Calculated properties

Formula  Case  Functional  Remark  Result
Si(110) surface with each topmost Si atom bonded to one H atom  etch step (*Si)(*SiH)2SiH + HF(g) + H2O(g) → (*Si)(*SiH)SiHF + *SiH2 + H2O(g) (HF breaking the Si-Si chain bond, with H2O as the proton's relay), 1.25 nm² cell  rev-vdW-DF2//r2SCAN+rVV10  r2SCAN+rVV10 missed its lab check on barriers; a lower path may exist  barrier height ΔE‡ above the adsorbed pre-reaction complex 1.86 eV; E(TS) − E(separated reactants) 1.21 eV; reverse barrier from the adsorbed products 1.52 eV
amorphous SiO2 with a surface OH concentration of 4.1 per nm²  reaction O-H* + (O)2AlCl* → (O)3Al* + HCl (later ligand exchange; following O-H* + AlCl3 → O-AlCl2* + HCl and then O-H* + O-AlCl2* → (O)2AlCl* + HCl; the grafted Al is bonded to two O and one OH of the surface), 1.45 nm² cell  rev-vdW-DF2//r2SCAN+rVV10  r2SCAN+rVV10 missed its lab check on barriers; one patch of a glass that a learned potential made  activation energy 0.95 eV; reverse barrier from the adsorbed products 0.00 eV; overall reaction barrier, maximum energy rise from any state to a subsequent state, including product desorption 1.36 eV